Simulation summary

| crystal | theory | remark | shortest bond from adsorbate Co to surface Si [Å] | shortest bond from adsorbate Co to surface Co [Å] | shortest bond from adsorbate C to surface Si [Å] | shortest bond from adsorbate C to surface Co [Å] | longest Co-C bond length within the adsorbate [Å] | longest C-H bond length within the adsorbate [Å] |
|---|---|---|---|---|---|---|---|---|
| Co(CH2CHCH) adsorbed on Co/Si-terminated CoSi2(110) | rev-vdW-DF2 | some starts fell apart, so it may be short-lived | 2.27 | 2.54 | 1.87 | 2.22 | 2.13 | 1.12 |